{"compound": "gaseous SnH2(OMe2)", "system": "name: (dimethyl ether)dihydridotin", "method": "ωB97X-D3(BJ)", "Hirshfeld charge on the Sn atom [e]": 0.11, "Hirshfeld charge on each lone H on the central Sn [e]": -0.15, "Hirshfeld charge on the dimethyl ether ligand [e]": 0.19}